Computed values

| formula | symmetry | theory | heat of formation [eV atom⁻¹] |
|---|---|---|---|
| Ag3GeF7 | Cm | r2SCAN meta-GGA | -1.86 |
| CuBe4CoO6 | P-3m1 | r²SCAN+U | -2.37 |
| InPa3N6 | Cmc2_1, #36 | r²SCANh | -1.56 |
| Mg3Zr4N7 | I4/mmm, #139 | r²SCAN+rVV10 | -1.71 |
| Ti4RhN2 | I4/mmm | GGA-PBEsol | -1.38 |
| Li2Ti3N4 | R-3m, #166 | r2SCAN meta-GGA | -1.54 |
| BT4 | Pmmn, #59 | r2SCAN meta-GGA | -3.39 |
| Pd3SnO8 | P2, #3 | r2SCAN meta-GGA | -0.76 |